Computed values

Compound	Case	Functional	Remark	Result
gas-phase reaction Al(CH3)3 + Si(OH)(NH2)3 → Al(OSi(NH2)3)(CH3)2 + CH4	second reactant: a molecular model of a silanol on nitride; surface modeled: silicon nitride	ωB97X-D3(BJ)	the new group bends back onto the metal, which a surface may not allow	reaction entropy at 298 K and 1 bar -54.3 J/(mol K); zero-point contribution to the reaction enthalpy 5.9 kJ/mol
a-Si3N4 slab terminated by NH2 (4.3 nm⁻²) and NH (4.3 nm⁻²)	reaction Ru(chd)(CO)3 → Ru(chd)(CO)2* + CO (Ru(chd)(CO)3 = tricarbonyl(1,3-cyclohexadiene)ruthenium) at a full inhibitor layer of butanal (bound by butanal → C4H8O*; 0.9 per nm²), supercell area of 1.16 nm²	r2SCAN+rVV10	an unconfirmed saddle; one patch of a glass that a learned potential made; the slab has a lower form	Bader charge of the reacting N atom at the transition state -1.58 e; Bader charge of the reacting Ru atom at the transition state 0.82 e; Bader charge of the reacting C atom at the transition state 1.04 e
gas-phase reaction CH3CH(OH)CH2NCH2 → CH2CHCH2NCH2 + H2O	-	RPBE//PBE0-D3(BJ)	the same calculation in ωB97M-V missed its lab check on main-group barriers	activation enthalpy at 298 K (one step) 236.6 kJ/mol
(10-14) facet of MnCl2	reaction Mn(NH3)* + 2 Cl* → Mn vacancy + MnCl2(NH3)(g) at a top Mn atom (originally bonded to 5 Cl), cell area 1.58 nm²	ωB97M-V//r2SCAN+rVV10	not checked against measurements	desorption energy of the etch product 3.07 eV
dissociation of adsorbed RhCl(CO)2 into adsorbed Rh(CO)2 and Cl on H-precovered Rh(111) (6.0 H atoms per nm²)	A = 1.01 nm²	harmonic transition-state theory on r2SCAN+rVV10//rev-vdW-DF2	the same calculation in rev-vdW-DF2 missed its lab check on clean surfaces' barriers; the slab's lower magnetic state isn't used; may be too fast, as any rise to the separated fragments isn't counted	log10 of the forward rate constant in s⁻¹ (200 °C) 12.5; log10 of the forward rate constant in s⁻¹ (300 °C) 12.4; log10 of the forward rate constant in s⁻¹ (400 °C) 12.4; log10 of the reaction probability per collision from the gas (300 °C, if the layer doesn't block it) 0.0
hydroxylated α-Al2O3(0001), with 15.3 bridging OH per nm²	F atom (bonded to 2 Al of the surface) of reacted PF5 (split into F4HOP (with OH from the slab, with no bond to the surface) and F (on Al)), coverage 0.73 per nm²	r2SCAN ΔSCF on r2SCAN+rVV10 geometries	not checked against measurements; other products may be lower	core-level F 1s binding-energy shift (relative to F bonded to P in gaseous PF5, the mean over its unlike such atoms) -5.33 eV; initial-state part of the F 1s shift (relative to F bonded to P in gaseous PF5, the mean over its unlike such atoms) -3.56 eV; final-state (screening) part of the F 1s shift (relative to F bonded to P in gaseous PF5, the mean over its unlike such atoms) -1.77 eV
clean (0001) facet of Ru	reaction [C4H9S]* + HfI4 → I* + [C4H9S]HfI3 at a full inhibitor layer of butanethiol (bound by BuSH → C4H9S* + ½ H2; 5.7 per nm²), supercell area of 1.57 nm²	r2SCAN+rVV10	an inhibitor lifts off the surface, over an unknown barrier; includes a rearrangement of the surface	Bader charge of the reacting Ru atom at the transition state 0.11 e; Bader charge of the reacting S atom at the transition state -0.54 e; Bader charge of the reacting Hf atom at the transition state 2.00 e; Bader charge of the reacting I atom at the transition state -0.42 e
gaseous ZrCl4(py)	name: tetrachloro(pyridine)zirconium	ωB97M-V//ωB97X-D3(BJ)	-	change in the cation's energy on relaxing from the neutral's geometry -0.92 eV; change in the anion's energy on relaxing from the neutral's geometry -0.39 eV
GeH2(OH)-SGeH3 (solvent: water)	pre-attack state, target bond denoted by the dash	ωB97M-V/SMD//B3LYP-D4	-	Ge-S Wiberg bond order (bond to the leaving group) 0.96; intrinsic atomic orbital charge on the central Ge 0.90 e; intrinsic atomic orbital charge on the leaving S -0.49 e; HOMO energy -9.343 eV; LUMO energy (may be a diffuse state) 0.879 eV
pair of neutral N and Ar atoms in vacuum	lowest-lying state found, central collision (b = 0), energy in the centre-of-mass frame	scalar-relativistic PBE0	not checked against measurements	distance of closest approach (at 1 eV) 2.129 Å; distance of closest approach (at 3 eV) 1.715 Å; distance of closest approach (at 10 eV) 1.200 Å; distance of closest approach (at 30 eV) 0.970 Å; distance of closest approach (at 100 eV) 0.747 Å; distance of closest approach (at 300 eV) 0.535 Å
C2H2(ads) → CHC(ads) + H(ads) on the Mo(321) surface	-	harmonic transition-state theory on r2SCAN+rVV10//rev-vdW-DF2	the same calculation in rev-vdW-DF2 missed its lab check on barriers	log10 of the forward rate constant in s⁻¹ (200 °C) 6.9; log10 of the forward rate constant in s⁻¹ (300 °C) 8.1; log10 of the forward rate constant in s⁻¹ (400 °C) 8.9; log10 of the backward rate constant in s⁻¹ (300 °C, per site at unit coverages) 3.6; log10 of the reaction probability per collision from the gas (300 °C) 0.0
polar orthorhombic (Pca2_1) HfO2, Zr on 75% of cation sites, dopants filling adjacent cation planes in turn, planes normal to the polar phase's c axis	0 GPa, relaxed Zr24Hf8O64 supercell, single domain, 1-axis on the long axis, 3-axis on the polarization vector as defined from cubic fluorite	HSE06	not checked against measurements	elastic constant C44 92 GPa; elastic constant C55 86 GPa; elastic constant C66 126 GPa
a-In-Ga-O (cation ratio In:Ga = 1:5)	In atom (bonded to 5 O; 3.99 Å from the defect) at an O vacancy (charge +2; the missing O was bonded to 4 Ga; nearest metals Ga at 2.2 Å, Ga at 2.2 Å, Ga at 2.5 Å, Ga at 2.7 Å and Ga at 3.5 Å)	HSE06 on r2SCAN geometries	such values missed their lab check, which had only other elements; a learned potential made the glass	quadrupole coupling C_Q of ¹¹⁵In 412 MHz
a 2-atom W cluster on Ge(100)-(2×1), with one H on each dimer atom	lowest form found, including any reaction with the surface	rev-vdW-DF2	the same calculation in r2SCAN+rVV10 missed its lab check; it reacts with the surface, and a lower structure may well be missing	binding energy per atom against isolated adatoms (positive if bound) 1.15 eV; energy per atom relative to the bulk metal 2.33 eV; binding energy per atom against free atoms (positive if bound) 6.40 eV
CH3N(CH)NH2(ads) → CH3NCH(ads) + NH2(ads) on Ni(111)	-	r2SCAN+rVV10//rev-vdW-DF2	the same calculation in rev-vdW-DF2 missed its lab check	activation barrier from the adsorbed reactant 0.26 eV
the gas-phase reaction SbH2(NCO) → SbH + HNCO	-	r2SCAN-D4//PBE0-D3(BJ)	not checked against measurements; the products need a change of spin	activation enthalpy at 298 K (one step) 186.3 kJ/mol
Σ3(110)/(114)[1-10] asymmetric tilt GB in diamond cubic Si	-	r2SCAN	not checked against measurements; may depend on the cell's size	work of separation to the crystal's plain, relaxed faces 3.09 J/m²
amorphous 2:3:1 indium-gallium-zinc oxide	O atom (bonded to 2 In, 1 Ga and 1 Zn at 1.88 to 2.21 Å), quenched, defect-free, sample ID 2	r2SCAN	such values missed their lab check; a learned potential made the glass	quadrupole coupling C_Q of ¹⁷O 2.45 MHz; field-gradient asymmetry η 0.55
gaseous VI3⁺	doublet, cation of: vanadium triiodide	ωB97X-D3(BJ)	-	zero-point energy 0.073 eV
HfO2(-111) (monoclinic, clean surface)	ordered monolayer of the thiol C11H24S (R-SH → RS* + H*, R = undecyl, H* on a surface anion)	optB88-vdW on rev-vdW-DF2 geometries	this kind of calculation missed its lab check; at one density or more, protons moved, so the layer isn't quite the equation's product	packing density with the lowest energy per molecule (out of 2.29 and 4.58) 2.29 molecules/nm²
4H-SiC	Cu(Si) center, 4H polytype, charge -1, spin 1, on the hexagonal site of Si, about C3v symmetry, nucleus: Si with 4 C at 1.82 to 1.90 Å, 3.04 Å from the atom with the most spin, mean of 3 alike	HSE06	not fully relaxed	net spin on the atom (in its Voronoi cell) 0.007 electrons; net s spin on the atom (in its PAW sphere) 0.001 electrons; net p spin on the atom (in its PAW sphere) 0.004 electrons; net d spin on the atom (in its PAW sphere) 0.001 electrons
alpha-quartz SiO2	V(Si) center, charge -3, spin 1/2, about C1 symmetry, nucleus: O with 1 Si at 1.57 Å, 2.35 Å from the atom with the most spin	DD-PBE0 on HSE06 geometries	HSE06, which gave the structure, may spread the hole too far	isotropic ¹⁷O hyperfine coupling a -121 MHz; axial ¹⁷O hyperfine coupling b (A∥ = a + 2b) -30.1 MHz; quadrupole coupling eQVzz/h of ¹⁷O -4.18 MHz; net spin on the atom (in its Voronoi cell) 0.186 electrons
near-interface N dangling bond with two N-Si back bonds in a nitrided-SiO2/Si(001) stack	1.9 Å into the amorphous SiO2 from interface 2, total charge 0, reaction: N-H → bare N + H in a nearby bond	r2SCAN	one path at one site in one model; not checked against measurements	forward barrier 3.54 eV; reverse barrier 0.71 eV; reaction energy (final less initial state) 2.83 eV
an isolated pair of neutral Ar and Ge atoms	lowest electronic state found, relative to the separate atoms	scalar-relativistic PBE0	not checked against measurements	interaction energy (0.2 Å apart) 10728.4 eV; interaction energy (0.25 Å apart) 6580.1 eV; interaction energy (0.3 Å apart) 4249.2 eV; interaction energy (0.35 Å apart) 2890.3 eV; interaction energy (0.4 Å apart) 2060.8 eV; interaction energy (0.45 Å apart) 1520.0 eV
RP Sr2HfO4	(001) film under -2% biaxial strain, Pbca, axes of the ideal Ruddlesden-Popper cell with a ≤ b	LDA	the same calculation in r2SCAN+rVV10 missed its lab check; r2SCAN+rVV10 missed a lab check of how strain shifts anatase's soft mode	soft-mode frequency along a 85 cm-1; soft-mode frequency along b 85 cm-1; soft-mode frequency along c 175 cm-1; soft-mode share of the ionic permittivity along a 0.13; soft-mode share of the ionic permittivity along b 0.13; soft-mode share of the ionic permittivity along c 0.14
HF2⁻-induced splitting of NbO(OH)2-ONbO(OH)2 (Nb2O5 model cluster) at its Nb–O bond under aqueous conditions	3 additional explicit waters, etchant concentration 1 mol/L, via initial coordination of the entering group to the metal	LC-ωPBE-D3(BJ)/SMD//B3LYP-D4	this method missed its lab check; includes the metal's uptake of water; the metal may hold too few waters; forms with a further bridge, which can be much lower, were left out	Gibbs energy of the reactant complex relative to the separated reactants (25 °C) -2.0 kJ/mol; Gibbs energy of the first intermediate relative to the separated reactants (with the bond whole and a new group other than water on the metal, 25 °C) -59.6 kJ/mol; Gibbs energy of the second transition state relative to the separated reactants (Nb-F forms, 25 °C) -22.5 kJ/mol; Gibbs energy of the second intermediate relative to the separated reactants (with the bond whole and a new group other than water on the metal, 25 °C) -82.8 kJ/mol; Gibbs energy of the third transition state relative to the separated reactants (H transfer, 25 °C) -41.9 kJ/mol; Gibbs energy of the third intermediate relative to the separated reactants (with the bond whole and a new group other than water on the metal, 25 °C) -59.7 kJ/mol
InGaZnO4 (amorphous, low density, 5.53 g/cm³)	O atom (bonded to 2 In and 1 Ga; 3.90 Å from the defect) at interstitial H (charge -1; as H on metal; nearest metals Zn at 1.7 Å, In at 1.9 Å, Zn at 3.0 Å, Ga at 3.3 Å and Ga at 3.5 Å)	HSE06 on r2SCAN geometries	such values missed their lab check; a learned potential made the glass; usually not the lowest form at this charge	quadrupole coupling C_Q of ¹⁷O 5.34 MHz
single F atom adsorbed on free-standing puckered GeS monolayer	-	HSE06	such values missed their lab check	transition level above valence band (+1/-1) 1.12 eV; transition level below conduction band (+1/-1) 1.34 eV; transition level relative to the vacuum level (+1/-1) -4.47 eV
the gas-phase abstraction Ru(C6H6)(chd) + OH → Ru(cyclo[CH2CHCHCHCHCH])(C6H6) + H2O	chd: 1,3-cyclohexadiene	PW6B95-D3(BJ)//ωB97X-D3(BJ)	the same calculation in ωB97M-V missed its lab check on activation energies; part of the path wasn't followed, so the barrier may be higher	activation enthalpy at 298 K (from separated reactants, doublet path) -63.2 kJ/mol
gas-phase dissociative electron attachment e⁻ + MgCpH → MgH + Cp⁻	-	B2GP-PLYP-D3(BJ)//ωB97X-D3(BJ)	not checked against measurements	thermochemical threshold energy at 0 K 1.86 eV
the gas-phase dissociative ionization e⁻ + MoCl(CO) → Mo(CO)⁺ + Cl + 2 e⁻	-	CCSD(T)//ωB97X-D3(BJ)	not checked against measurements	thermochemical threshold energy at 0 K 11.10 eV
anatase (TiO2)	Al(Ti)-V(O) pair, charge state +2, total spin 1/2, approximate point group C1	HSE06	the defect's images may have set the spin's place	net spin on all the Al atoms 0.00 electrons; net spin on all the O atoms 1.07 electrons; net spin on all the Ti atoms -0.07 electrons